DFT results

the reaction Ir(cod)(Cp)* + O* → Ir(cyclo[CCH2CH2CHCHCH2CH2CH])(Cp)* + OH* on Ir(100), cod: 1,5-cyclooctadiene; r2SCAN+rVV10//rev-vdW-DF2 (remark: the same calculation in rev-vdW-DF2 missed its lab check; a lower path, on which other bonds change too, may exist; a much lower path may exist); energy barrier measured from the isolated adsorbed reactants: 2.07 eV
excess Hf atom in non-crystalline Ti₃₇Al₂₇C₃₆, initially placed in the largest voids and relaxed, averaged over sites; PBEsol on r2SCAN geometries (remark: not checked against measurements; a learned potential made the glass); insertion energy relative to bulk Hf: -0.36 eV
gas-phase proton-transfer reaction SiH₂I₂ + CH₃SH → SiHI₂SCH₃ + H₂; ωB97X-D3(BJ); ΔrS(298 K, 1 bar): -46.2 J/(mol K); ΣZPE(products) − ΣZPE(reactants): -11.8 kJ/mol
h-boron nitride, magnesium substitutional on boron, at the measured lattice, charge +1, spin 1, about C3v symmetry, nucleus: Mg with 4 N at 1.99 to 2.11 Å, part of the defect, 1.99 Å from the atom with the most spin; DD-PBE0 on HSE06 geometries (remark: the isotropic part lacks core polarization); isotropic hyperfine constant a(²⁵Mg): 7.90 MHz; axial component b of the ²⁵Mg hyperfine tensor (A∥ = A_iso + 2b): 0.16 MHz
aqueous cleavage of the Si-Si bond of SiF-Si under the dimer of a nine-atom cage cut from Si(100) and capped with H (a cluster model of silicon) by water, 3 additional explicit water molecules, pure water, associative pathway, not the lowest one found; r2SCAN-D4/SMD//B3LYP-D4 (remark: this method missed its lab check; rough, as a constrained structure stands in for a saddle); Δ‡G at 25 °C (greatest increase from the reactants or any preceding local minimum): 84.3 kJ/mol
unpassivated (110) face of rutile-structured TiO₂, ordered monolayer of the amine C6H7N (R-NH2 → RNH2*, R = phenyl), molecular coverage 2.61 nm⁻², 1 per periodic cell; BEEF-vdW on rev-vdW-DF2 geometries (remark: this kind of calculation missed its lab check; sensitive to the slab's thickness; such changes were mostly too negative); vacuum level shift ΔE_vac on coating, excluding band bending: -1.41 eV
amorphous 2:1:1 indium-gallium-zinc oxide, Ga atom (bonded to 4 O; to 5 O without the defect; 2.24 Å from the defect) at an O vacancy (charge 0; the missing O was bonded to 1 In and 2 Ga; nearest metals In at 1.6 Å, Ga at 1.7 Å, Ga at 2.2 Å, Zn at 3.4 Å and Zn at 3.5 Å); r²SCAN (remark: such values missed their lab check; a learned potential made the glass); ⁷¹Ga QCC (C_Q): 31.1 MHz; EFG tensor asymmetry: 0.24
monoclinic zirconium dioxide in P2₁/c, defect pair of a titanium substitutional on zirconium and a magnesium substitutional on zirconium, charge -1, spin 1/2, about C1 symmetry, nucleus: Zr with 7 O at 2.03 to 2.26 Å, 2.21 Å from the atom with the most spin; DD-PBE0 on HSE06 geometries (remark: this charge is never the stable one); ⁹¹Zr quadrupole coupling constant CQ: 19.2 MHz; atomic spin population (Voronoi partitioning): -0.012 electrons
OH-functionalized amorphous InGaZnO₄ (6.9 groups/nm²), reaction OH* + MeOH → OMe* + H2O (surface group's replacement), simulation box cross-sectional area: 1.16 nm2; r2SCAN+rVV10 (remark: not checked against measurements; one patch of a glass that a learned potential made; the barrier may be largely the molecule's release from another site); ΔE‡ relative to the adsorbed reactants: 0.64 eV; ΔETS (vs. separated reactants): -0.41 eV; activation barrier for the reverse reaction, starting from the adsorbed products: 0.40 eV; overall energy barrier including desorption (largest rise from any state to a subsequent one): 1.08 eV
a-In-Ga-O (cation ratio In:Ga = 3:1), nearest metal to an H on metal at an O vacancy holding two H (charge 0); LAK ΔSCF on r2SCAN geometries (remark: not checked against measurements; a learned potential made the glass); site-averaged In 3d CLS (7 In sites, site BE minus mean In BE in the defect-free film): -0.11 eV; minimum In 3d core-level binding-energy shift over 7 In sites (relative to the In mean in the defect-free film): -0.39 eV; shift in In 3d core-electron binding energy (ΔCEBE) from the In average of the film without defects, maximum of 7 indium sites: 0.20 eV; In 3d ΔBE spread (1σ over the 7 selected sites that are In): 0.25 eV
hydroxylated m-HfO₂(1̄11) (2.3 terminal OH, 2.3 bridging OH and 2.3 H₂O nm⁻²), reaction O-H* + MoO2Cl2 → O-MoO2Cl* + HCl (first ligand exchange), simulation box cross-sectional area: 1.31 nm2; rev-vdW-DF2//r2SCAN+rVV10 (remark: r2SCAN+rVV10 missed its lab check on barriers; other bonds change too; the saddle covers only part of the step); ΔE‡ relative to the adsorbed reactants: 0.65 eV; ΔETS (vs. separated reactants): -1.21 eV; activation energy of the back reaction from an intermediate: 0.73 eV; overall energy barrier including desorption (largest rise from any state to a subsequent one): 0.83 eV
β-Si₃N₄(0001) slab with 6.0 NH₂ and 6.0 NH surface sites per nm², reaction N-H* + Al(NMe2)3 → N-Al(NMe2)2* + HNMe2 (first ligand exchange), simulation box cross-sectional area: 1.50 nm2; rev-vdW-DF2//r2SCAN+rVV10 (remark: not checked against measurements); E(pre-reaction complex) − E(surface) − E(gas-phase reactant): -1.22 eV; net energy change from isolated reactants to isolated products: -0.27 eV; net energy change from isolated reactants to isolated products at the most favorable site examined: -0.94 eV; reaction energy from isolated reactants to adsorbed products (before desorption): -1.71 eV; desorption energy of the gas-phase product: 1.44 eV